We ran PET-OMat-S (machine-learned potential) on Co8Pt3 (C2/m) and found that its incompressibility is 107 GPa.
When BaRh2In (R-3m) is calculated with PET-OMat-S (machine-learned potential), the incompressibility is 59 GPa.
When Y8C3N (R-3m) is calculated with GGA-PBEsol, the incompressibility is 69 GPa.
We ran r²SCAN on monoclinic W3SiGe5 (C2) and found that its incompressibility is 195 GPa.